DFT results

DFT-r2SCAN gives Ta3Ni (Pm-3n, no. 223) (remark: without LO-TO splitting) a highest-frequency Γ mode without LO–TO splitting of 274 cm^-1.